{"formula": "wurtzite GaN", "sg": "P63mc", "case": "Ca on Ga's site next to Zn on Ga's site, charge -1, spin 1/2, about Cs symmetry, nucleus: Ga with 4 N at 1.92 to 1.94 Å, 1.92 Å from the atom with the most spin, mean of 2 alike", "xc": "HSE", "remark": "the isotropic part lacks core polarization", "smallest-magnitude principal value of the ⁶⁹Ga hyperfine tensor [MHz]": -95.4, "⁶⁹Ga A-tensor eigenvalue of intermediate magnitude [MHz]": -97.7, "gallium-69 hyperfine parameter along the principal axis of strongest coupling [MHz]": -99.2}